TiMn3Pd12 [P4/mmm] by DFT-r2SCAN → largest local spin moment inside an integration sphere 4.20 Bohr magnetons
ZrRuIrAl [F-43m] by DFT-r2SCAN → shear modulus 120 GPa, Young's modulus of elasticity 304 GPa, Poisson's ratio σ 0.27, mass per unit volume 11 g cm⁻³, bulk modulus 221 GPa, universal anisotropic index 0.01
BaSr3Pd [I4mm] by r2SCAN+rVV10 → shear modulus 9.8 GPa, Young's modulus of elasticity 24.2 GPa, Poisson's ratio σ 0.23, mass per unit volume 3.59 g cm⁻³, bulk modulus 14.6 GPa, universal anisotropic index 0.19
SnTaTe2 [P-6m2] by r2SCAN+rVV10 → ρλ along the worst axis 60.1 ×10⁻¹⁶ Ω m²